Calculated properties

DFT-PBEsol predicts that ordered In0.625Al0.375N in P3m1, no. 156 has a me* of 0.09 m0.
mBJ gives orthorhombic Ag2SO4 (-3% (100) biaxial strain) a me* of 0.55 m0.